First-principles data

We ran transition-state theory on rev-vdW-DF2//r2SCAN+rVV10 on the etch step H2O2(g) → H2O (near the surface, with no covalent bond to it) + O (on its neighbour Si and the site's own Si), with the surface's Si-Si (the named bond) parted (the first reaction of H2O2 near the Si-Si back bond of (*Si)2Si(OH)2; once the site has reacted with 1 H2O) on Si(111) whose top-layer Si atoms each carry one H (1.15 nm² slab cell) (remark: r2SCAN+rVV10 missed its lab check on barriers; another bond may react more easily) and found that its log10 of the rate per empty site in s⁻¹ for gas-phase reactant at 1 Torr crossing the barrier at 25 °C is -0.9, its log10 of the rate per empty site in s⁻¹ for gas-phase reactant at 1 Torr crossing the barrier at 250 °C is -0.1, its log10 of the rate per empty site in s⁻¹ for gas-phase reactant at 1 Torr crossing the barrier at 600 °C is 0.5, its log10 of the unimolecular rate constant in s⁻¹ at 25 °C, adsorbed state to transition state is 2.4, its log10 of the unimolecular rate constant in s⁻¹ at 250 °C, adsorbed state to transition state is 6.4 and its log10 of the unimolecular rate constant in s⁻¹ at 600 °C, adsorbed state to transition state is 8.5. We ran transition-state theory on RPBE//r2SCAN+rVV10 on the etch step (*O)2SiF2 + FNO(g) → (*O)SiF3 + *ONO (FNO breaking the Si-O back bond; once the site has reacted with 1 HF) on hydroxylated α-cristobalite SiO2(101) (4.9 OH/nm², single silanols) (A_cell = 1.63 nm²) (remark: r2SCAN+rVV10 missed its lab check on barriers; a lower path may exist) and found that its log10 reaction rate (s⁻¹ per free site, from gas, 1 Torr, 25 °C) is -12.4, its log10 reaction rate (s⁻¹ per free site, from gas, 1 Torr, 250 °C) is -6.5, its log10 reaction rate (s⁻¹ per free site, from gas, 1 Torr, 600 °C) is -3.2 and its common logarithm of the rate coefficient in s⁻¹ for crossing the barrier from the adsorbed state at 25 °C is -3.1.